Computed values

| crystal | case | method | remark | result |
|---|---|---|---|---|
| an isolated pair of neutral Ag and Sn atoms | lowest electronic state found, relative to the separate atoms | scalar-relativistic LDA | not checked against measurements | pair interaction energy at an interatomic distance of 0.35 Å 8910.8 eV; pair interaction energy at an interatomic distance of 0.4 Å 6153.2 eV; pair interaction energy at an interatomic distance of 0.45 Å 4450.9 eV; pair interaction energy at an interatomic distance of 0.5 Å 3315.6 eV; pair interaction energy at an interatomic distance of 0.6 Å 1885.0 eV; pair interaction energy at an interatomic distance of 0.7 Å 1080.3 eV |
| lithium–mercury neutral-atom pair in isolation | lowest-energy state found, with respect to the isolated atoms | scalar-relativistic CCSD(T) | not checked against measurements | pair interaction energy at an interatomic distance of 2.2 Å 0.506 eV; pair interaction energy at an interatomic distance of 2.4 Å 0.176 eV; pair interaction energy at an interatomic distance of 2.6 Å 0.019 eV |
| an isolated pair of neutral Be and I atoms | lowest electronic state found, relative to the separate atoms | scalar-relativistic PBE0 | not checked against measurements | pair interaction energy at an interatomic distance of 1.6 Å 1.643 eV; pair interaction energy at an interatomic distance of 1.8 Å -1.491 eV; pair interaction energy at an interatomic distance of 2 Å -2.681 eV |
| calcium–palladium neutral-atom pair in isolation | lowest-energy state found, with respect to the isolated atoms | scalar-relativistic Hartree-Fock | not checked against measurements | pair interaction energy at an interatomic distance of 2 Å 1.021 eV |